Simulation summary

Within DFT-r2SCAN, the chromium manganese rhodium silicide CrMnRhSi (space group F-43m, #216) is found to have a Si 3p orbital occupancy per atom of 3.0 and a DOS-weighted average of E − EF over occupied Si 3p states of -5.01 eV. the iron rhodium zinc germanide FeRh4Zn2Ge (space group P4/mmm, #123) was studied in DFT-r2SCAN, where its cell volume per atom equals 13.3 Å3/atom.